compound, system, method, remark, result
V_O in a-In-Ga-Zn-O (In:Ga:Zn = 3:1:2), 168-atom sample no. 3, HSE06, a learned potential made the glass; not checked against measurements; the RPA puts such levels lower in energy, "E_CBM − ε(+2/0), each charge state in its own ground-state site -0.35 eV"
O at an interstitial site in a-InGaZnO₄, "at a site where it rests at charge 0 as a peroxide ion, with O bonded to Ga at 1.98 Å, Zn at 2.23 Å, In at 2.25 Å, and O bonded to Ga at 1.97 Å, Zn at 2.43 Å", r²SCAN, "a learned potential made the glass; not checked against measurements, and a related check on crystals missed; the RPA puts such levels lower in energy; one site in one model", (0/2-) level's depth below the conduction band minimum 1.16 eV